compound	space group	system	theory	remark	result
a-Si3N4 with 4.3 F/nm² and 4.3 NH/nm²	-	inhibitor layer of aniline (bound by aniline → C6H6N* + H*, opening a bond of the surface), 1.16 nm² supercell	ωB97M-V//r2SCAN+rVV10	r2SCAN+rVV10 missed its lab check on layers' densities and losses; one patch of a glass that a learned potential made; the slab has a lower form; this layer may not form	reaction energy per added molecule (from 0 to 0.9 per nm²) -1.62 eV; reaction energy per added molecule (from 0.9 to 1.7 per nm²) -1.33 eV; reaction energy per added molecule (from 1.7 to 2.6 per nm²) -1.32 eV; reaction energy per added molecule (from 2.6 to 3.4 per nm²) -1.01 eV; reaction energy per added molecule (from 3.4 to 4.3 per nm²) -0.61 eV
gas-phase reaction YCl3(py) → YCl3 + pyridine	-	py: pyridine	a collision-limit estimate on PBE0-D3(BJ)	not checked against measurements	log10 of an upper bound on the high-pressure rate constant in s⁻¹ (200 °C) 0.5; log10 of an upper bound on the high-pressure rate constant in s⁻¹ (300 °C) 3.5; log10 of an upper bound on the high-pressure rate constant in s⁻¹ (400 °C) 5.6
diamond cubic silicon	-	hydrogen-gallium pair (H_i–Ga_Si), charge state 0, Cs symmetry	RPBE at r2SCAN's lattice	-	bond length H-Si (at the defect, 64-site cell, one k-point) 1.523 Å
amorphous Al2O3 film surface with an areal OH density of 7.2/nm²	-	reaction O-H* + HfCp2Cl2 → O-Hf(C5H5)2Cl* + HCl (HfCp2Cl2 = dichlorobis(cyclopentadienyl)hafnium), 1.11 nm² supercell	rev-vdW-DF2//r2SCAN+rVV10	not checked against measurements; one patch of a glass that a learned potential made; the slab has a lower form	reaction energy (from the separated reactants to the adsorbed products) -0.74 eV; reaction energy (from the separated reactants to the separated products) -0.54 eV; desorption energy of the gaseous product 0.20 eV
gas-phase reaction SiF2ClI⁻ → SiF2Cl + I⁻	-	-	ωB97M-V//ωB97X-D3(BJ)	not checked against measurements	dissociation energy at 0 K 1.34 eV
the aqueous half-reaction [VOF4(OH)]²⁻ + H⁺ + e⁻ ⇌ [VOF4]²⁻ + H2O	-	-	PBE0-D3(BJ)/SMD//B3LYP-D4 with no outer waters	the same calculation in ωB97M-V/SMD missed its lab check; the method's mean absolute error on like measurements is 0.38 V	standard reduction potential vs SHE 1.41 V
hexagonal ruthenium	P6_3/mmc	free-standing 0.64 nm thick (0001) film, thickness: 3 atomic layers, adsorbate: F (ordered, top side only), coverage: 7.9 atoms/nm²	RPBE on rescaled r2SCAN geometries	-	density of states at the Fermi level (per atom of the conductor) 0.817 states/(eV atom)
anatase TiO2 with 1 Ti replaced by Sn in a supercell of 8 formula units	-	P-42m phase, (001) film, biaxial strain of 0%	GGA-PBEsol	not checked against measurements	lowest zone-center optical phonon (24-atom cell, no LO-TO splitting) 62 cm-1; highest zone-center optical phonon (24-atom cell, no LO-TO splitting) 804 cm-1
zinc-blende SiGe	-	vacancy-carbon pair (V_Si–C_Si), an ordered alloy, charge -1, spin 1/2, about Cs symmetry, nucleus: Si with 4 Ge at 2.39 to 2.50 Å, 4.29 Å from the atom with the most spin, mean of 2 alike	DD-PBE0 on HSE06 geometries	the ground state is unsure; may be spin-contaminated	net spin on the atom (in its Voronoi cell) -0.002 electrons
cubic cobalt disilicide(221) surface	Fm-3m	outer planes as cut: Co/Si2/Co/Si2 at depths of 0.0/0.4/0.9/1.3 Å	optB88-vdW//rev-vdW-DF2	not checked against measurements	surface energy (at mid-range chemical potentials) 2.0 J/m²
N vacancy near the interface of Si3N4 deposited on the polar faces of GaN	-	3.4 Å into the amorphous Si3N4 from interface 1, the Ga face, (0001), of GaN against Si3N4, total charge +2, reaction: H in the N vacancy → the vacancy + H on a nearby anion	r²SCAN	one path at one site in one model; the reactants have a lower arrangement; not checked against measurements	forward barrier 1.50 eV; reaction energy (final less initial state) -0.29 eV
low-cristobalite SiO2(101) with 4.9 single silanol groups per square nanometre	-	reaction O-Mo(NtBu)2(NMe2)* + H2O → O-Mo(NtBu)(NHtBu)(NMe2)(OH)* (addition across a double bond; following O-H* + Mo(NtBu)2(NMe2)2 → O-Mo(NtBu)2(NMe2)* + HNMe2; the grafted Mo is bonded to one O of the surface), 1.63 nm² surface cell	HSE06-D3(BJ)//r2SCAN+rVV10	not checked against measurements	activation barrier (from the adsorbed state) 1.15 eV; transition-state energy (relative to the separated reactants) 0.99 eV; reverse barrier 0.72 eV; overall barrier (largest rise from any state to a later one) 1.15 eV
Mo2OsB2	Pnnm	r2SCAN structure, axes c < a < b	r2SCAN + Boltzmann transport with a constant mean free path	this method missed its lab check; the bands' parts of the mean Hall coefficient nearly cancel, so unequal scattering could change even its sign	apparent carrier density from the size of the mean Hall coefficient at 295 K 7.83 ×10²² cm⁻³; Hall mobility at 295 K per nm of mean free path 0.641 cm²/(V s)
amorphous In-Zn oxide (In:Zn = 5:1)	-	In atom (neighbours O at 2.06, 2.12, 2.12, 2.26, 2.36 and 2.58 Å; nearest metal Zn at 2.92 Å), defect-free, quenched sample 1	r2SCAN ΔSCF	not checked against measurements; a learned potential made the glass	core-level In 3d binding-energy shift (relative to its element's mean in the defect-free film) 0.32 eV
4H-silicon carbide	P6_3mc	hydrogen-chlorine pair (H_i–Cl_C), 4H polytype, charge -1, spin 1/2, on the hexagonal site of C, about C1 symmetry, nucleus: C with 4 Si at 1.84 to 1.89 Å, 1.84 Å from the atom with the most spin	HSE06	-	principal ¹³C hyperfine value (smallest in size) 19.1 MHz; principal ¹³C hyperfine value (middle in size) 19.3 MHz; principal ¹³C hyperfine value (largest in size) 27.4 MHz; core-polarization part of the isotropic ¹³C hyperfine coupling -1.38 MHz
titanium-doped ZrO2, monoclinic P21/c polymorph, 9.38% cation-site doping	-	zero stress, one Zr29Ti3O64 special quasirandom structure (SQS)	r2SCAN+rVV10	-	density 5.724 g/cm³; effective polar phonon frequency 341 cm-1
atomic B on the Al/Ni-terminated NiAl(110) surface	-	1.4 B atoms/nm², most stable site	rev-vdW-DF2	-	vibrational frequency of B in the fixed host (lowest of three modes) 354 cm⁻¹; vibrational frequency of B in the fixed host (middle of three modes) 556 cm⁻¹; vibrational frequency of B in the fixed host (highest of three modes) 719 cm⁻¹
monoclinic IGZO	P2/m	oxygen-site selenium (Se_O), no cation disorder, O site with first shell of 1 Ga + 3 In at mean distance 2.15 Å, net spin moment 0 μB in charge state +4 and 1 μB in charge state +3	HSE06 + one-dimensional multiphonon theory	it has rearranged away from the named sites; one charge is never the lowest (negative U); an unsure charge correction; from an extrapolated curve; other routes probably dominate; such values missed their lab check badly, and real capture can be far faster	direct multiphonon capture cross-section at 300 K (electron capture at charge +4) 1.4e-15 cm²; direct multiphonon capture cross-section at 150 K (electron capture at charge +4) 3e-15 cm²; direct multiphonon capture cross-section at 450 K (electron capture at charge +4) 8.3e-16 cm²; direct multiphonon capture coefficient at 300 K (electron capture at charge +4) 3.2e-08 cm³/s; activation energy of the capture cross-section near 300 K (electron capture at charge +4) -0.03 eV
c-boron arsenide	-	boron-site iron (Fe_B), charge state +1, free-carrier scattering neglected, defect concentration 1 × 10²⁰ cm⁻³	PBEsol (partly with r2SCAN force constants) + T-matrix and Boltzmann transport	the same calculation in r2SCAN missed its lab check on dopants that give free carriers; from a small supercell, whose images affect the defect strongly	mean phonon-defect scattering rate from the mass change alone (1.5 THz) 0.10 ns⁻¹; mean phonon-defect scattering rate from the mass change alone (2 THz) 0.36 ns⁻¹; mean phonon-defect scattering rate from the mass change alone (3 THz) 3.0 ns⁻¹; mean phonon-defect scattering rate from the mass change alone (4 THz) 21 ns⁻¹; mean phonon-defect scattering rate from the mass change alone (6 THz) 13 ns⁻¹; mean phonon-defect scattering rate from the mass change alone (8 THz) 5.5 ns⁻¹
bare W(110)	-	bis(ethylbenzene)molybdenum adsorbed on a full inhibitor layer of butanal (bound by butanal → C4H7O* + ½ H2; 4.0 per nm²), less one molecule per cell,, 1.48 nm² cell, gas at 10 Pa	transition-state theory on r2SCAN+rVV10	not checked against measurements; with estimated vibrations	log10 of the equilibrium fractional coverage by the intact molecule, ignoring reactions (250 °C) -4.7
CCCCC on δ-Ni2Si(100), Ni-terminated, in the b < a < c axis setting	-	-	rev-vdW-DF2	-	net Bader charge on the adsorbate -2.09 e; work function change on adsorption (one adsorbate per 1.05 nm²) 0.15 eV; highest harmonic wavenumber of the adsorbate 1778 cm-1
an isolated pair of neutral W and Hg atoms	-	lowest electronic state found, relative to the separate atoms	scalar-relativistic ωB97M-V	not checked against measurements; lacks spin-orbit coupling, which matters here	interaction energy (2 Å apart) 5.066 eV; interaction energy (2.2 Å apart) 1.930 eV; interaction energy (2.4 Å apart) 0.464 eV; interaction energy (2.6 Å apart) -0.124 eV; interaction energy (2.8 Å apart) -0.305 eV
H_O in a-InGaO (In:Ga = 1:1)	-	E_F = E_C, 21 sampled sites capable of trapping electrons	HSE06 (relaxed in HSE06)	a learned potential made the glass; not checked against measurements	share of sites whose stable charge is +1 95 %; share of sites whose stable charge is -1 5 %
gaseous Ni(dmap)2	-	name: bis(1-dimethylamino-2-propoxo)nickel	ωB97X-D3(BJ)	-	zero-point energy 9.529 eV